Computed values

When SbAsSe3 in P21/c, no. 14 (light: 638, lifetime: 1, gap: HSE06, bands: semilocal, electron mobility: 45, hole mobility: 70, shift: -0.06) is calculated with a device simulation on DFT inputs (remark: with an input set by hand), the μn in the cell is 45.0 cm2/V·s and the hole mobility (μh) of the cell's absorber is 70.0 cm2/V·s.
When ScNi2Si2 in I4/mmm is calculated with PBEsol+DMFT at 600 K with a fixed double counting, paramagnetic, the PM-state E_gap (DMFT) is 0.0 eV, the DMFT mass renormalization is 1.16, the linear specific-heat coefficient γ (DMFT, per f.u.) is 9.0 mJ/(mol K²), the largest equal-time local moment along one axis in DMFT is 0.97 μ_B and the largest long-lived local moment along one axis in paramagnetic DMFT is 0.10 μ_B.
When Sr2BiRuO6 in C2/m, no. 12 is calculated with PBEsol+DMFT at 600 K, the magnetic-ion contribution to the states at the poorer edge of the DMFT gap (0 if there is no gap or a wide band sets it) is 20 %.
When Ni4Cd in I4/m, no. 87 is calculated with DFT (r2SCAN), the enthalpy of formation is 0.1 eV/atom.
We ran DFT (r2SCAN) on the (010) TbAgGa2 surface in Cmcm, no. 63 and found that its γ_surf is 0.9 J m⁻².
We ran r2SCAN+DMFT at 600 K with a fixed double counting, paramagnetic on Cu2MnSn in Fm-3m and found that its PM-state E_gap (DMFT) is 0.0 eV, its largest equal-time local moment along one axis in DMFT is 3.65 μ_B and its largest long-lived local moment along one axis in paramagnetic DMFT is 3.53 μ_B.
When the (001) surface of Sb4As2Se3 in C2/m is calculated with r2SCAN+rVV10 (remark: perhaps lowered by a distortion), the γ_surf is 0.3 J m⁻².
We ran hybrid DFT (HSE06) on NaSrPS4 in P21/m, no. 11 and found that its calculated band-gap energy is 3.5 eV.
When Mn3Pd5 in Cmmm is calculated with revTPSS, the enthalpy of formation is -0.3 eV/atom.
When MgO (Fm-3m) is measured, the band gap is 7.77 eV. When B2 magnesium oxide is calculated with hybrid DFT (HSE06), the calculated minimum vertical gap between the valence and conduction bands is 5.29 eV.
When LiFeGeO4 in Imma, no. 74 is calculated with hybrid DFT (HSE06), the highest magnetic moment on any atom is 4.05 μ_B and the saturation magnetic polarisation Js is 0.82 T.
When MnAsO4 in P21/c is calculated with r2SCAN+U, the enthalpy of formation is -1.7 eV/atom.
We ran hybrid DFT (HSE06) on ZnGaAlO4 in Imma, no. 74 and found that its calculated band-gap energy is 5.2 eV.
When α-quartz SiO2 in P3221 is calculated with diffusion Monte Carlo on cohesion (with LDA's fixed nodes, against r2SCAN), the DMC correction to the cohesive energy is 0.04 eV/atom.
We ran PBEsol+DMFT at 600 K with a fixed double counting on MnAlGe (manganese aluminum germanide) in Fdd2, no. 43 (double counting: fixed, bands: pbesol, kelvin: 600) and found that its magnetic-ion contribution to the states at the poorer edge of the DMFT gap (0 if there is no gap or a wide band sets it) is 0.00 %.
When Ca6Zn2N in Fm-3m, no. 225 is calculated with DFT (r2SCAN), the rigidity modulus is 16 GPa and the elastic modulus is 42 GPa.
We ran r2SCAN+rVV10 on the (001) Ca2SnSe4 surface in Cmmm, no. 65 and found that its γ_surf is 0.6 J m⁻².
When HgBeS2 in I-42d, no. 122 is calculated with hybrid DFT (HSE06), the calculated band-gap energy is 2.5 eV.
We ran DFT (r2SCAN) on the (11-22) Zr5Sn3Si surface in P63/mcm, no. 193 and found that its WF is 4.0 eV.
Experiment gives BaZrO3 (Pm-3m) a band gap of 5.3 eV (cubic perovskite). When cubic perovskite barium zirconate is calculated with hybrid DFT (HSE06), the calculated band-gap energy is 4.7 eV.
When the (110) InSn3Te4 surface in P4/mmm, no. 123 is calculated with DFT (r2SCAN), the γ_surf is 0.2 J m⁻².
When Mn6FeZnN2 in P4/mmm is calculated with DFT (r2SCAN), the rigidity modulus is 86 GPa and the elastic modulus is 213 GPa.
When the (100) surface of Pd15Cu4Cd in P4/mmm is calculated with DFT (r2SCAN), the γ_surf is 1.7 J m⁻².
When Ba3PdSb2 in Pnma, no. 62 is calculated with DFT (r2SCAN), the enthalpy of formation is -1.2 eV/atom.
When Ti4ON3 in Pm-3m, no. 221 is calculated with DFT (r2SCAN), the volume is 10 Å³ per atom.
When LiFeBO3 in C2/c is calculated with r2SCAN+U, the enthalpy of formation is -2.0 eV/atom.
We ran r2SCAN+U on Rb2MnF6 in P63mc and found that its enthalpy of formation is -2.9 eV/atom.
When TlV4O8 in Cm, no. 8 is calculated with DFT (HSE06), the HSE06 starting-point band gap for G0W0 is 1.45 eV.
We ran AFQMC on cohesion (against r2SCAN) on Sc2Ti2O7 in C2/m, no. 12 and found that its ΔE_coh (AFQMC − DFT) is -0.12 eV/atom.
When the (100) face of Li3BO3 (lithium orthoborate) in P21/c, no. 14 is calculated with r2SCAN+rVV10, the E_vac − E_VBM is 5.2 eV.
We ran DFT (r2SCAN) on Y3CS2 in Immm, no. 71 and found that its net magnetization is 0.0 μ_B/atom.
When the (221) CaNi3Zn2 surface in Cmmm, no. 65 (spin-restricted) is calculated with DFT (r2SCAN), the WF is 3.7 eV.